DFT results

Task: estimate the r²SCAN+D3(BJ) result for InAlSi<sub>2</sub>Te<sub>6</sub> (P312, No. 149) (remark: doubtful: two programs disagree under rev-vdW-DF2).
Answer: hole effective mass m<sub>h</sub>* harmonically averaged over directions 0.532 m0

Task: estimate the DFT (r2SCAN) result for ZrAu<sub>3</sub>NaTe<sub>4</sub> (P-42m, No. 111) (-2.4% equibiaxial strain in (100)).
Answer: hole effective mass m<sub>h</sub>* harmonically averaged over directions 0.574 m0, total energy per atom referenced to zero strain 6.857 meV/atom and mean in-plane normal stress in the tension-positive convention -1.516 GPa